Crystal	System	Theory	Remark	Result
interstitial Pb in amorphous InGaZnO4	q = +3 e, Fermi level in mid-gap, arithmetic mean over the global-minimum sites of the cells	r²SCAN	not checked against measurements; a learned potential made the glass	insertion energy relative to bulk Pb -0.88 eV; solution energy relative to a free Pb atom -3.69 eV
the gas-phase ligand exchange AlCl3 + Al(N(CH3)2)3 → Al(N(CH3)2)Cl2 + Al(N(CH3)2)2Cl	-	collision theory for hard spheres 5 Å across	not checked against measurements; no saddle was found, and the real rate may be far lower; the pair may be trapped as a complex	common logarithm of an upper bound on the second-order rate coefficient in cm³ molecule⁻¹ s⁻¹ at 100 °C in the infinite-pressure limit -9.6; common logarithm of an upper bound on the second-order rate coefficient in cm³ molecule⁻¹ s⁻¹ at 200 °C in the infinite-pressure limit -9.5; common logarithm of an upper bound on the second-order rate coefficient in cm³ molecule⁻¹ s⁻¹ at 300 °C in the infinite-pressure limit -9.5; common logarithm of an upper bound on the second-order rate coefficient in cm³ molecule⁻¹ s⁻¹ at 400 °C in the infinite-pressure limit -9.5